First-principles data

crystal	symmetry	system	method	remark	result
C2 Co1 N2 S2	No. 12	1 GPa	r²SCAN+rVV10	-	lowest optical phonon at the zone centre (negative if imaginary) 148.3 cm⁻¹
Au3 Cl3 Cs3 K2 Rb1	No. 8	-	PBEsol	-	static permittivity 6.4
Nb1 O2 Sr1	No. 12	using the SrVO2 cell parameters	PBEsol+DMFT	-	largest lasting moment of a d shell in the paramagnet 0.553 μB; largest instantaneous moment of a d shell 1.735 μB; mass enhancement of the quasiparticles 1.576
ZnGa2O4	Imma	-	r2SCAN	doubtful	hole mass (harmonic mean over directions) 1.740 m_e
As2 Br1 Cl1 Sr4	No. 10	-	r2SCAN	-	calculated smallest direct gap 1.716 eV
Al2 Ga2 P3 Sb1	No. 8	-	PBEsol	-	bulk modulus 75 GPa
Si2SO3	C2	-	RPA@r²SCAN	-	energy of mixing from SiS2 and SiO2 in the I-42d structure 58.70 meV/atom
Cu2 O2 Sr1	No. 141	uniaxial strain ε = -2% along [001]	PBEsol	without LO-TO splitting	top optical phonon 627 cm-1
Ga1 La1 Ni2	No. 166	-	PET-OMat-S (machine-learned potential)	-	shear modulus (Hill average) 31.58 GPa; Young's modulus (Hill average) 83.85 GPa; elastic constant C11 158.5 GPa; elastic constant C12 64.99 GPa; elastic constant C13 49.82 GPa; elastic constant C33 104.0 GPa
Si2 Ti1 Zr1	No. 31	-	r2SCAN	-	energy of formation -0.88 eV/atom
Ca2AgAuP2	C2/m	-	mBEEF	doubtful: it includes the strain energy of another functional's geometry	energy of mixing from CaAuP and CaAgP in the P63/mmc structure 5.630 meV/atom
Co1 Cu2 In1 Se4	No. 121	-	HSE12	-	calculated band gap 0.00 eV
Al2 Co1 Y1	No. 63	ε = +1.5% along [100], all other strain components zero	PET-OMat-S (machine-learned potential)	without LO-TO splitting	top optical phonon 331 cm-1
Al3 In1 N1 Sb3	No. 160	-	PBEsol	doubtful: the cell is unstable against strain in DFT	elastic constant C11 61.44 GPa; elastic constant C12 88.89 GPa; elastic constant C13 50.10 GPa; elastic constant C33 74.78 GPa; elastic constant C44 15.82 GPa
ZnAl2B6	P6/mmm	on the lattice of MgAl2B6	PBEsol	-	phonon-limited resistivity at 300 K 3.8 μΩ cm
Mo1 P1	No. 187	+2.4% [11-20]/[0001] shear strain	rSCAN	-	density of states within about 0.2 eV of the Fermi level 0.382 states/eV per atom; mean Fermi velocity 6.308 10⁵ m/s
Zn3CdAs8	P-3m1	-	HSE06	-	energy of formation 0.12 eV/atom
Ba7 Si16 Sr1	No. 6	-	rev-vdW-DF2	doubtful: it includes the strain energy of another functional's geometry	energy of mixing from BaSi2 and SrSi2 in the Pnma structure -1.434 meV/atom
orthorhombic SiS2	-	ε = +3% along [100], all other strain components zero	rVV10	-	calculated band gap 2.53 eV
Ag1 Cs1 O4 Os1	No. 82	-	r2SCAN	doubtful: two programs disagree under PBEsol	calculated band gap 0.95 eV
Ca2 Cd1 Se3	No. 71	-	LDA	-	shear modulus (Hill average) 15.04 GPa; Young's modulus (Hill average) 41.09 GPa; Poisson's ratio (Hill average) 0.366; longitudinal speed of sound in a polycrystal 3.892 km/s; transverse speed of sound in a polycrystal 1.789 km/s
Ta3Co2Cu	P-3m1	-	EAM (force field)	-	bulk modulus 190 GPa
Hf3 S2	No. 139	-	LDA	-	density of states within about 0.2 eV of the Fermi level 0.342 states/eV per atom
K3NaN4I2	Cm	-	r2SCAN	-	density of states within about 0.2 eV of the Fermi level 0.606 states/eV per atom
Cu3 Sn1	No. 139	-	r2SCAN	-	resistivity times mean free path, ρλ (in the basal plane) 9.177 10⁻¹⁶ Ω m²; resistivity times mean free path, ρλ (along c) 9.858 10⁻¹⁶ Ω m²
Co2 Ge2 Ni1	No. 160	uniaxial strain ε = -0.8% along [11-20]	AM05	-	density of states within about 0.2 eV of the Fermi level 0.503 states/eV per atom
In4 S2 Se1 Te3	No. 1	-2% biaxial strain parallel to (010)	HSE06	without LO-TO splitting	top optical phonon 344 cm-1
CdHg3O4	Pm	-	r²SCAN+D3(BJ)	doubtful	mean distance to the nearest neighbour 2.051 Å; shortest distance from O to its first shell of neighbours 2.012 Å; longest distance from O to its first shell of neighbours 2.155 Å
Ca1 I6 Mg1 V1	No. 149	+1% biaxial strain parallel to (0001)	rVV10	-	largest spin moment on one atom 2.735 μB; energy relative to the unstrained cell 1.096 meV/atom; mean in-plane stress, positive in tension 0.485 GPa
Cd4 Se1 Te3	No. 215	-	HSE06	-	calculated band gap 1.42 eV
Ti3RhZn2	P4mm	-	HSE06	-	density of states within about 0.2 eV of the Fermi level 0.419 states/eV per atom
Sn4Ge7Si	P3m1	-1% biaxial strain in the (0001) plane	PBEsol	-	volume 25.9 Å³/atom